Calculated properties

When lanthanum diselenide (P2₁/c) (temperature: 300) is calculated with hybrid DFT (HSE06), the lattice thermal conductivity along the c axis at room temperature (BTE, HSE06) is 2.11 W m⁻¹ K⁻¹.
We ran hybrid DFT (HSE06) on barium gallate (P2₁/m) (temperature: 300) and found that its lattice thermal conductivity along the c axis at room temperature (BTE, HSE06) is 3.45 W m⁻¹ K⁻¹.
We ran hybrid DFT (HSE06) on AgZn₂InTe₄ (I4̄) (temperature: 300, grain: 20) and found that its lattice thermal conductivity along the c axis at room temperature (BTE, HSE06) is 4.32 W m⁻¹ K⁻¹.
When Sr₆HfO₈ (Fm3̄m) (temperature: 300) is calculated with hybrid DFT (HSE06), the lattice thermal conductivity along the c axis at room temperature (BTE, HSE06) is 4.51 W m⁻¹ K⁻¹.
We ran hybrid DFT (HSE06) on orthorhombic CaHfO3 (Pnma) (temperature: 300) and found that its lattice thermal conductivity along the c axis at room temperature (BTE, HSE06) is 5.15 W m⁻¹ K⁻¹.
When NaCaTiTaO₆ (P2₁) (temperature: 300) is calculated with hybrid DFT (HSE06), the lattice thermal conductivity along the c axis at room temperature (BTE, HSE06) is 3.26 W m⁻¹ K⁻¹.
We ran hybrid DFT (HSE06) on Zn₃Hf₂O₇ (Cmc2₁) (temperature: 300) and found that its lattice thermal conductivity along the c axis at room temperature (BTE, HSE06) is 3.36 W m⁻¹ K⁻¹.
When ZrSeS (P3m1) (temperature: 300) is calculated with HSE06+D3, the lattice thermal conductivity along the c axis at room temperature (BTE, HSE06) is 4.30 W m⁻¹ K⁻¹.